Computed values

According to SG4, Bi substituting for Zr (site 1 of 2) in Hf3Zr4TaN8 (R-3m) (1 in 8) has a density of states within about 0.4 eV of the Fermi level of 0.353 states/eV per atom.

At the optPBE-vdW level, IrRhCoAl<sub>3</sub> (P4mm, no. 99) shows a density of states within about 0.4 eV of the Fermi level of 0.315 states/eV per atom, a spin polarisation near the Fermi level of 10.33 % and a largest spin moment on one atom of 0.353 μB.

At the HISS level, Nb2W2STe7 (P3m1) shows a density of states within about 0.4 eV of the Fermi level of 0.352 states/eV per atom.

According to r²SCAN, ZrNbFeCo<sub>3</sub> (R3m, no. 160) has a density of states within about 0.4 eV of the Fermi level of 1.135 states/eV per atom and a spin polarisation near the Fermi level of -10.57 %.

According to PBEsol, the point defect v<sub>Si</sub><sup>0</sup> in PtPdSi (Pnma, no. 62) (24-atom cell) has a density of states within about 0.4 eV of the Fermi level of 0.339 states/eV per atom.

At the r2SCAN+rVV10 level, the point defect v<sub>Pt</sub><sup>0</sup> (next to 10 Cu and 2 Ni) in Pt<sub>4</sub>Ni<sub>3</sub>Cu<sub>9</sub> (Amm2, no. 38) (32-atom cell) shows a density of states within about 0.4 eV of the Fermi level of 0.602 states/eV per atom, a spin polarisation near the Fermi level of -39.40 %, a net spin moment of the cell of 5.756 μB and a largest spin moment on one atom of 0.828 μB.

At the r²SCAN level, the point defect Ga<sub>Al</sub> in YAlGe (I4/mmm, no. 139) (1 in 10) shows a density of states within about 0.4 eV of the Fermi level of 0.398 states/eV per atom.

According to vdW-DF-cx, Zr4Te5S3 (Cm) has a density of states within about 0.4 eV of the Fermi level of 0.250 states/eV per atom.

At the r2SCAN+SOC level, Al<sub>2</sub>PAs (R-3m, no. 166) shows a density of states within about 0.4 eV of the Fermi level of 0.276 states/eV per atom.

At the LDA level, TiNbSi<sub>2</sub>As<sub>2</sub> (P4mm, no. 99) shows a density of states within about 0.4 eV of the Fermi level of 0.315 states/eV per atom.

At the r2SCAN+SOC level, Pd<sub>8</sub>In<sub>2</sub>Bi (Cmmm, no. 65) shows a density of states within about 0.4 eV of the Fermi level of 0.405 states/eV per atom.

At the HSEsol level, PtAu<sub>4</sub>Ag (Cmmm, no. 65) shows a density of states within about 0.4 eV of the Fermi level of 0.233 states/eV per atom.

At the OFR2 level, the point defect Cr<sub>Mo</sub> (site 2 of 2) in VMo<sub>2</sub>TaS<sub>8</sub> (Pmm2, no. 25) (1 in 4) (remark: doubtful: the cells may be in different spin or electronic states, so their differences needn't come from the stated change) shows a density of states within about 0.4 eV of the Fermi level of 0.431 states/eV per atom.

According to PBEsol, P substituting for O in CaCuO2 (P4/mmm) (1 in 16) has a density of states within about 0.4 eV of the Fermi level of 0.289 states/eV per atom.

At the PBEsol level, P substituting for Ge (site 6 of 6) in SnSi6CGe6 (Cm) (1 in 18) shows a density of states within about 0.4 eV of the Fermi level of 0.080 states/eV per atom.

According to HSE06, B substituting for C (site 2 of 7) in TiHf5NbC7 (Cm) (1 in 21) has a density of states within about 0.4 eV of the Fermi level of 0.139 states/eV per atom.